{"formula": "NH6FeAs2O8", "sg": "P-1", "xc": "r2SCAN+U", "Bader volume averaged over N sites [Å³]": 17.3, "Bader volume averaged over H sites [Å³]": 2.2, "Bader volume averaged over Fe sites [Å³]": 7.5, "Bader volume averaged over As sites [Å³]": 7.6, "Bader volume averaged over O sites [Å³]": 15.4}
{"formula": "CrNdAsO", "sg": "P4/nmm", "xc": "r2SCAN meta-GGA", "Bader volume averaged over Nd sites [Å³]": 17.7, "Bader volume averaged over Cr sites [Å³]": 13.6, "Bader volume averaged over As sites [Å³]": 28.1, "Bader volume averaged over O sites [Å³]": 13.1}
{"formula": "Mn2SrGe2", "sg": "I4/mmm", "xc": "r2SCAN meta-GGA", "Bader volume averaged over Sr sites [Å³]": 18.6, "Bader volume averaged over Mn sites [Å³]": 15.5, "Bader volume averaged over Ge sites [Å³]": 25.8}
{"formula": "CaBi4O9", "sg": "P2/c", "xc": "r2SCAN meta-GGA", "Bader volume averaged over Ca sites [Å³]": 11.8, "Bader volume averaged over Bi sites [Å³]": 16.1, "Bader volume averaged over O sites [Å³]": 14.4}
{"formula": "Cs3IO5", "sg": "Cmcm", "xc": "r2SCAN meta-GGA", "Bader volume averaged over Cs sites [Å³]": 34.3, "Bader volume averaged over I sites [Å³]": 10.9, "Bader volume averaged over O sites [Å³]": 17.1}
{"formula": "Ga2Zn2YLa", "sg": "P-3m1", "xc": "r2SCAN meta-GGA", "Bader volume averaged over La sites [Å³]": 24.6, "Bader volume averaged over Y sites [Å³]": 16.0, "Bader volume averaged over Zn sites [Å³]": 20.1, "Bader volume averaged over Ga sites [Å³]": 24.6}
{"formula": "Na2HgOBr2", "sg": "Cmcm", "xc": "r2SCAN+rVV10", "Bader volume averaged over Na sites [Å³]": 10.1, "Bader volume averaged over Hg sites [Å³]": 23.7, "Bader volume averaged over O sites [Å³]": 17.1, "Bader volume averaged over Br sites [Å³]": 45.7}
{"formula": "Ba5Al2Si7", "sg": "C2/m", "xc": "r2SCAN meta-GGA", "Bader volume averaged over Ba sites [Å³]": 29.0, "Bader volume averaged over Al sites [Å³]": 13.9, "Bader volume averaged over Si sites [Å³]": 31.6}
{"formula": "PuAgRbSe3", "sg": "Cmcm", "xc": "r2SCAN+rVV10", "Bader volume averaged over Rb sites [Å³]": 27.6, "Bader volume averaged over Ag sites [Å³]": 20.6, "Bader volume averaged over Pu sites [Å³]": 19.9, "Bader volume averaged over Se sites [Å³]": 33.7}
{"formula": "Pd2CaGe", "sg": "Cmcm", "xc": "r2SCAN meta-GGA", "Bader volume averaged over Ca sites [Å³]": 13.5, "Bader volume averaged over Pd sites [Å³]": 22.3, "Bader volume averaged over Ge sites [Å³]": 16.7}
{"formula": "Mn6MgSi6", "sg": "P6/mmm", "xc": "r2SCAN meta-GGA", "Bader volume averaged over Mg sites [Å³]": 5.5, "Bader volume averaged over Mn sites [Å³]": 11.3, "Bader volume averaged over Si sites [Å³]": 16.0}
{"formula": "In5Se", "sg": "P4/mmm", "xc": "r2SCAN meta-GGA", "Bader volume averaged over In sites [Å³]": 26.2, "Bader volume averaged over Se sites [Å³]": 26.3}
{"formula": "ZnCo2Zr", "sg": "Fm-3m", "xc": "r2SCAN meta-GGA", "Bader volume averaged over Zr sites [Å³]": 13.1, "Bader volume averaged over Co sites [Å³]": 14.7, "Bader volume averaged over Zn sites [Å³]": 13.2}
{"formula": "MgSiF6·6H2O", "sg": "P21/c", "xc": "r2SCAN+rVV10", "Bader volume averaged over Mg sites [Å³]": 4.5, "Bader volume averaged over H sites [Å³]": 1.8, "Bader volume averaged over Si sites [Å³]": 2.3, "Bader volume averaged over O sites [Å³]": 18.9, "Bader volume averaged over F sites [Å³]": 14.7}
{"formula": "In2NbTi3", "sg": "P4/mmm", "xc": "r2SCAN meta-GGA", "Bader volume averaged over Ti sites [Å³]": 13.2, "Bader volume averaged over Nb sites [Å³]": 21.4, "Bader volume averaged over In sites [Å³]": 25.1}
{"formula": "Y4BaTe6", "sg": "Cmcm", "xc": "r2SCAN+rVV10", "Bader volume averaged over Ba sites [Å³]": 27.9, "Bader volume averaged over Y sites [Å³]": 17.0, "Bader volume averaged over Te sites [Å³]": 43.9}
{"formula": "La2AsN", "sg": "P2/c", "xc": "r2SCAN+rVV10", "Bader volume averaged over La sites [Å³]": 23.3, "Bader volume averaged over As sites [Å³]": 35.3, "Bader volume averaged over N sites [Å³]": 19.9}
{"formula": "Ag2Ca", "sg": "Fd-3m", "xc": "r2SCAN meta-GGA", "Bader volume averaged over Ca sites [Å³]": 15.4, "Bader volume averaged over Ag sites [Å³]": 25.4}
{"formula": "BePa2B10", "sg": "Pbam", "xc": "r2SCAN meta-GGA", "Bader volume averaged over Pa sites [Å³]": 18.2, "Bader volume averaged over Be sites [Å³]": 1.9, "Bader volume averaged over B sites [Å³]": 8.4}
{"formula": "C28H22CuN8O6", "sg": "P-1", "xc": "r2SCAN+rVV10", "Bader volume averaged over Cu sites [Å³]": 13.6, "Bader volume averaged over C sites [Å³]": 9.5, "Bader volume averaged over O sites [Å³]": 16.6, "Bader volume averaged over N sites [Å³]": 14.1, "Bader volume averaged over H sites [Å³]": 4.6}
{"formula": "Zn9Au2Mg3", "sg": "Immm", "xc": "r2SCAN meta-GGA", "Bader volume averaged over Mg sites [Å³]": 7.0, "Bader volume averaged over Au sites [Å³]": 25.8, "Bader volume averaged over Zn sites [Å³]": 17.9}
{"formula": "LaSc2MgCu4", "sg": "R-3m", "xc": "r2SCAN meta-GGA", "Bader volume averaged over La sites [Å³]": 24.4, "Bader volume averaged over Sc sites [Å³]": 12.5, "Bader volume averaged over Mg sites [Å³]": 6.2, "Bader volume averaged over Cu sites [Å³]": 24.3}
{"formula": "V2PdTe6", "sg": "C2/m", "xc": "r2SCAN+rVV10", "Bader volume averaged over Pd sites [Å³]": 20.3, "Bader volume averaged over V sites [Å³]": 11.1, "Bader volume averaged over Te sites [Å³]": 31.1}
{"formula": "NpFe2Li2O6", "sg": "C2/m", "xc": "r2SCAN+U", "Bader volume averaged over Li sites [Å³]": 3.0, "Bader volume averaged over Fe sites [Å³]": 9.5, "Bader volume averaged over Np sites [Å³]": 13.9, "Bader volume averaged over O sites [Å³]": 14.1}
{"formula": "PON3F2", "sg": "P-1", "xc": "r2SCAN+rVV10", "Bader volume averaged over P sites [Å³]": 3.0, "Bader volume averaged over O sites [Å³]": 18.4, "Bader volume averaged over N sites [Å³]": 13.6, "Bader volume averaged over F sites [Å³]": 15.4}
{"formula": "Ir6Ta7", "sg": "R-3m", "xc": "r2SCAN meta-GGA", "Bader volume averaged over Ta sites [Å³]": 14.7, "Bader volume averaged over Ir sites [Å³]": 18.3}
{"formula": "MnSO4F", "sg": "C2/c", "xc": "r2SCAN+U", "Bader volume averaged over Mn sites [Å³]": 7.7, "Bader volume averaged over S sites [Å³]": 3.4, "Bader volume averaged over O sites [Å³]": 14.4, "Bader volume averaged over F sites [Å³]": 13.8}
{"formula": "Ga4CuIrSc2", "sg": "Amm2", "xc": "r2SCAN meta-GGA", "Bader volume averaged over Sc sites [Å³]": 11.4, "Bader volume averaged over Ir sites [Å³]": 23.9, "Bader volume averaged over Cu sites [Å³]": 16.3, "Bader volume averaged over Ga sites [Å³]": 16.8}
{"formula": "Ga3InN4", "sg": "P-43m", "xc": "r2SCAN meta-GGA", "Bader volume averaged over In sites [Å³]": 14.3, "Bader volume averaged over Ga sites [Å³]": 9.6, "Bader volume averaged over N sites [Å³]": 13.9}
{"formula": "CuAg2O2", "sg": "Immm", "xc": "r2SCAN+U", "Bader volume averaged over Ag sites [Å³]": 16.8, "Bader volume averaged over Cu sites [Å³]": 10.0, "Bader volume averaged over O sites [Å³]": 10.6}
{"formula": "Pd4Ti2HfSb4", "sg": "I-42m", "xc": "r2SCAN meta-GGA", "Bader volume averaged over Hf sites [Å³]": 14.7, "Bader volume averaged over Ti sites [Å³]": 11.5, "Bader volume averaged over Pd sites [Å³]": 22.4, "Bader volume averaged over Sb sites [Å³]": 27.8}
{"formula": "MnPt2Ge", "sg": "Cmcm", "xc": "r2SCAN meta-GGA", "Bader volume averaged over Pt sites [Å³]": 19.5, "Bader volume averaged over Mn sites [Å³]": 11.0, "Bader volume averaged over Ge sites [Å³]": 12.6}